The (100) face of orthorhombic MgHgSe2 [Pna2_1, orthorhombic] (thickness t = 7.4 Å) was studied in HSE06, where its CBM depth below vacuum equals 4.03 eV.

The (100) face of tetragonal Ti4N3 [I4/mmm, tetragonal] (thickness t = 10.4 Å) was studied in LDA, where its density of electronic states g(E) within roughly 0.2 eV on either side of the Fermi level equals 0.603 states/eV per atom.

Within PBEsol, Mn2Co4AlSi [C2/m] is found to have a density of electronic states g(E) within roughly 0.4 eV on either side of the Fermi level of 0.444 states/eV per atom, a spin polarisation of the electronic states near the Fermi level of 78.95 % and a maximum local spin moment of 2.737 μB.

Within r2SCAN, a neutral C vacancy (site 2 of 2) in HfNb2Ti3C6 [C2/m] (36-atom cell) is found to have a density of electronic states g(E) within roughly 0.4 eV on either side of the Fermi level of 0.249 states/eV per atom.

Within r2SCAN+rVV10, cubic Co6BSn2 [Fm-3m, cubic] is found to have a density of electronic states g(E) within roughly 0.2 eV on either side of the Fermi level of 0.646 states/eV per atom, a spin polarisation of the electronic states near the Fermi level of -49.36 % and a maximum local spin moment of 0.730 μB.

FePdNi2Pt [P1] was studied in PET-OMat-S (machine-learned potential), where its enthalpy of formation equals -0.10 eV/atom.

Within r2SCAN+rVV10, Zn at the Ti position (Zn_Ti) in karrooite (MgTi2O5) [Cmcm, orthorhombic] (sublattice concentration 1/12) is found to have a net magnetic moment of the simulation cell (spin only) of 2 μB and a maximum local spin moment of 0.568 μB.

A neutral Cd-on-Mn antisite (Cd_Mn) (6-fold site) in cubic quadruple perovskite Mn7CdO12 (40-atom simulation cell) was studied in PBEsol, where its density of electronic states g(E) within roughly 0.4 eV on either side of the Fermi level equals 0.291 states/eV per atom, its spin polarisation of the electronic states near the Fermi level equals 0.65 %, its net magnetic moment of the simulation cell (spin only) equals 48.86 μB and its maximum local spin moment equals 3.300 μB.

Within GW (G₀W₀@r2SCAN), Zn at the Li position (Zn_Li) in orthorhombic LiMnO2 [Fddd, orthorhombic] (sublattice concentration 1/8) is found to have a calculated maximum bandgap in the neighbourhood of the Fermi energy of 2.015 eV and a calculated E_gap (HOMO-LUMO) of 2.015 eV.

monoclinic Mg13Mn [C2/m, monoclinic] was studied in PET-OMat-S (machine-learned potential) (remark: not the ground state), where its isotropic shear modulus μ (Hill approximation) equals 19.09 GPa, its VRH-averaged elastic modulus E equals 48.29 GPa, its isotropic Poisson ratio (VRH) equals 0.265, its longitudinal wave velocity of the polycrystalline aggregate equals 5.483 km s⁻¹, its transverse sound velocity v_t of the polycrystalline aggregate equals 3.101 km s⁻¹ and its Debye temperature Θ_D from the average sound velocity equals 365.6 K.

Ni at the Au position (Ni_Au) in orthorhombic Sr5Au2Ag [Fmmm, orthorhombic] (sublattice concentration 1/8) was studied in PBEsol, where its density of electronic states g(E) within roughly 0.4 eV on either side of the Fermi level equals 0.636 states/eV per atom.

Within r2SCAN, monoclinic Ag3Al5 [P2/m, monoclinic] is found to have a cell parameter a of 6.651 Å, a lattice constant b of 2.988 Å and a cell parameter along the c axis of 6.946 Å.

A slab model of the (100) surface of VGeSb (slab thickness of about 7 Å, surface indexed in the ordered cell) was studied in PBEsol, where its work function Φ equals 4.47 eV.

Within HSE06, P at the S position (P_S) (site 3 of 3) in monoclinic CdZn3S3Te [Cm, monoclinic] (sublattice concentration 1/12) is found to have a calculated maximum bandgap in the neighbourhood of the Fermi energy of 0.660 eV, a calculated E_gap (HOMO-LUMO) of 0.000 eV, a net magnetic moment of the simulation cell (spin only) of 1 μB and a maximum local spin moment of 0.205 μB.

Within PBEsol, the (100) surface of PbTi2O5 [Pmmn] (5.6 Å film) is found to have a CBM depth below vacuum of 2.75 eV.

Within r2SCAN, a neutral missing S atom (v_S) (site 1 of 2) in monoclinic Zr2InS4 [P2/m, monoclinic] (pure-element reservoirs, 28-atom supercell) is found to have an energy of formation of 3.93 eV.